With rVV10, we obtain for C6H14P4O4Te2 in P-1 a hole mass (harmonic mean over directions) of 1.983 m_e, a shear modulus (Hill average) of 4.66 GPa, a Young's modulus (Hill average) of 12.20 GPa and a Poisson's ratio (Hill average) of 0.310.

Calculations on KLi2LaBr6 in R3 with DFT-PBEsol (remark: doubtful) yield a hole mass (harmonic mean over directions) of 2.103 m_e.